Calculated properties

crystal & case & functional & remark & result \\
\hline
bare germanium (001) wafer surface, 2×1 reconstructed & reaction Se (adatom) + Ge (top layer) → Se (top layer) + Ge (adatom) (incorporation of an adatom), in-plane supercell area 2.56 nm² & HSE06-D3(BJ)//r2SCAN+rVV10 & not checked against measurements & incorporation energy (negative if favourable) 0.02 eV \\
amorphous SiO2 with 4.1 OH per nm² & reaction [C6H5O3P]H* + MoCl5 → [C6H5O3P]MoCl4* + HCl at a full inhibitor layer of phenylphosphonic acid (bound by PhPO3H2 + OH* → PC6H6O3* + H2O; 3.4 per nm²), less one molecule per cell,, 1.45 nm² cell, gas at 10 Pa & transition-state theory on optB88-vdW//r2SCAN+rVV10 & not checked against measurements; a chelated product may be lower; from a constrained structure, not a true saddle; one patch of a glass that a learned potential made; the products lie above the transition state; the slab has a lower form; with estimated vibrations & log₁₀ of the net reaction rate per surface site (s⁻¹) at 250 °C, side reactions ignored -3.9; log₁₀ of the net reaction rate per surface site (s⁻¹) at 400 °C, side reactions ignored 0.5; log₁₀ of the net reaction rate per surface site (s⁻¹) at 550 °C, side reactions ignored 1.4 \\